Simulation summary

PBEsol predicts that Pt₆Ta₇ [R3̄m] (uniaxial [112̄0] strain of -1%) has a density of states within about 0.4 eV of the Fermi energy of 0.695 states/eV per atom, an energy difference ΔE with respect to the unstrained lattice of 2.263 meV per atom and a tension-positive uniaxial stress of -4.426 GPa. MS1 gives V₂Se₃ [P3̄1c] a net magnetic moment μ of 0.80 μ_B/atom. MACE-MPA-0 (machine-learned potential) predicts that ordered Si₀.₇₅Ge₀.₂₅C [Amm2] (at 3 GPa) has a V/N of 11.3 A^3/atom. PBEsol gives LaMg₂Li [Fm3̄m] a lowest optical-branch frequency at the BZ center (negative for an imaginary mode) of 169.3 cm^-1. PBEsol gives Ga₂CaSr₂As₄ [C2/m] (-2.4% equibiaxial strain in (001)) a V/N of 23.8 A^3/atom. r²SCAN predicts that BaPd3Ni2 [P6/mmm] has a C33 of 202.3 GPa, a C44 of 56.03 GPa, a Poisson's ratio (Hill) of 0.330, a longitudinal sound velocity v_l (polycrystalline) of 4.400 km s⁻¹, a polycrystalline transverse sound velocity of 2.218 km s⁻¹ and a θ_D from elastic constants of 284.9 K. EAM (force field) gives Al₄CuCo₅ [P4/mmm] (at 10 GPa) a V/N of 12.0 A^3/atom. r²SCAN gives YCd [Pm3̄m] (constrained to the ZnY lattice) a C44 of 67.67 GPa and a Poisson's ratio (Hill) of 0.338. r²SCAN predicts that Ta7In [Cmmm] (at 3 GPa) has a unit-cell edge length a of 6.591 Å, a lattice parameter b of 13.05 Å, a cell length c of 3.381 Å, a crystallographic density D_x of 15.77 g/cm3, a nearest-neighbor distance averaged over all atoms of 2.839 Å and a d_min(In–first shell) of 2.975 Å. PBEsol gives HfLu₂SrO₆ [R3̄] (+1% equibiaxial strain in (0001)) a CBM effective mass of 0.43 m_0. PET-OMat-S (machine-learned potential) gives TiTa4Hf5 [P4/mmm] a compression modulus of 114 GPa. PBEsol predicts that ordered In₀.₁Ga₀.₁Al₀.₈As₀.₄P₀.₆ [Pm] (-1.5% equibiaxial strain in (001)) has a V/N of 21.4 A^3/atom.